Within r2SCAN+rVV10, the reaction Sb (adatom) + Ge (top layer) → Sb (top layer) + Ge (adatom) (an adatom's exchange into the top layer) on clean Ge(001)-2×1 (2.56 nm² cell) (remark: not checked against measurements) is found to have an energy of the products relative to the reactants of -0.26 eV.
Within PBE0-D3(BJ)//ωB97X-D3(BJ), the gas-phase dissociation AlMe2(dmae) → AlMe2 + dmae (dmae: 2-dimethylaminoethoxo) (remark: not checked against measurements) is found to have a bond dissociation energy at 0 K of 5.52 eV.
tetragonal (P42/nmc) Hf0.5Zr0.5O2 with Ti on 6.25% of the cation sites (clamped to the polar phase's (111) plane at +3% biaxial strain, in its own lowest orientation, one quasi-random Hf15Zr15Ti2O64 cell) was studied in r2SCAN (remark: not checked against measurements; the tetragonal cell is distorted, and is tetragonal only on average), where its direction-averaged optical permittivity equals 4.86.
Within LAK + Boltzmann transport with a constant mean free path, the Ta-Pd compound TaPd2 (space group #71) (r2SCAN structure, axes a < b < c) (remark: the same calculation in r2SCAN missed its lab check; the mean Hall coefficient's sign depends on the scattering that is assumed; so anisotropic that a polycrystal's value can lie far from the mean) is found to have an ordinary R_H at 295 K (H ∥ a, low-field limit, negative if electron-like) of -0.399 ×10⁻¹⁰ m³/C, an ordinary low-field Hall coefficient R_H for B ∥ b at 295 K (negative for electrons) of -2.00 ×10⁻¹⁰ m³/C, an ordinary part of the weak-field Hall coefficient at 295 K for H//c (R_H < 0 if electron-like) of 0.390 ×10⁻¹⁰ m³/C and a direction-averaged ordinary low-field Hall coefficient R_H at 295 K (negative for electrons) of -0.672 ×10⁻¹⁰ m³/C.
the N_O defect in a-In-Ga-Zn-O with a cation ratio of In:Ga:Zn = 2:1:2 (at an O site originally bonded to Ga at 1.90 Å, In at 2.04 Å, In at 2.11 Å, Fermi level at the conduction band minimum, against ½N2 and ½O2) was studied in HSE06 (relaxed in HSE06) (remark: a learned potential made the glass; not checked against measurements, and a related check on crystals missed; one site in one model), where its formation energy at charge +1 equals 5.44 eV, its formation energy at charge 0 equals 4.76 eV and its formation energy at charge -1 equals 3.50 eV.
the aqueous conversion of [Co(C2H3N4)(H2O)5]⁺ (octahedral, quartet, ligand bound by 1 ring N) to [Co(C2H4N4)(OH)(H2O)3]⁺ (square pyramidal, quartet, ligand bound by 1 ring N, protonated at ring N) (balanced by liquid water; ligand, in any protonation state: 3-amino-1,2,4-triazole) was studied in r2SCAN-D4/SMD//B3LYP-D4 with no outer waters (remark: not checked against measurements), where its ΔG° at 25 °C equals 2.9 kJ/mol.
Within HISS, (O2)_i in a-InGaZnO4 (270 K/ps quench) (remark: a learned potential made the glass; not checked against measurements, and a related check on crystals missed) is found to have a SD of ε(0/-2) over sites next to voids of 0.24 eV, a SD of ε(0/-1) over sites next to voids of 0.27 eV and a SD of ε(-1/-2) over sites next to voids of 0.34 eV.
Within r2SCAN+rVV10//rev-vdW-DF2, the reaction AlH2(N(CH3)3)* → AlH(N(CH3)3)* + H* on Co(0001) (remark: this method puts whole depositions too far uphill) is found to have a ΔE of reaction with adsorbates at infinite separation of -0.10 eV.